Computed values

formula & space group & case & functional & remark & result \\
\hline
bare Ru(0001) surface & - & band of the C-O stretch of CO bonded to W (the lower in wavenumber of 2 such; 2 modes per cell) at the reacting site before the step W(CO)5* → W(CO)4* + CO* (earlier: W(CO)6 dissociates at its bond to CO), supercell cross-section 1.0 nm² & rev-vdW-DF2 & not checked against measurements & IR band intensity per simulation cell (electric field along the surface normal) 10 km/mol \\
ordered Hf$_{0.5}$Zr$_{0.5}$O$_2$ & Cmmm & interstitial boron atom & HSE & a lower state may be missing; an unsure finite-size correction; the carriers may be the host's own; a charge may not be stable; the host's gap may be too narrow; this method missed its lab check & (5−/3−) transition level below the conduction band 0.34 eV \\
(Mg, Hf)-codoped wurtzite AlN (25% and 25% of cation sites, respectively) with the dopants ordered into continuous columns parallel to c & - & fully relaxed Al$_{24}$Mg$_{12}$Hf$_{12}$N$_{48}$ supercell, single-domain & GGA-PBEsol & not checked against measurements & stiffness matrix element C11 275 GPa; stiffness matrix element C12 144 GPa; stiffness matrix element C13 120 GPa; stiffness matrix element C33 177 GPa; stiffness matrix element C44 100 GPa \\
Nb$_2$N (niobium nitride) & P$\bar{3}$1m & fluorine hopping between interstitial positions, highest-D direction, (001) in-plane, exposed to HF and H$_2$ each at 1 bar, Henrian behavior and no compound precipitation assumed & RPBE + harmonic transition-state theory on rescaled r2SCAN geometries and vibrations & not checked against measurements; one hop wasn't confirmed by a DFT saddle, so a barrier may be higher & log10 permeability in atoms/(m·s) at 100 °C -25.3; log10 permeability in atoms/(m·s) at 400 °C -6.4; log10 permeability in atoms/(m·s) at 800 °C 2.4 \\